amorphous InGaZnO_x (In/Ga/Zn molar ratio 1/1/2), 16 O atoms (those within 4 Å of the defect) at an O vacancy with one H 2.1 Å away (charge -1; as H on metal; the missing O was bonded to 2 Ga and 1 Zn; the metals nearest to the vacant site are Ga at 1.4 Å, Ga at 1.4 Å, Zn at 2.1 Å, In at 3.1 Å and Zn at 3.1 Å) by r2SCAN (remark: not checked against measurements; a learned potential made the glass; metals trap two of the electrons, and in HSE06 such forms are almost never as stable as charge +1; without the cell's charged background, about 0.2 eV higher per unit of positive charge) => initial-state ⟨EB(defect) − EB(no defect)⟩ for the O 1s level of the same atoms -0.09 eV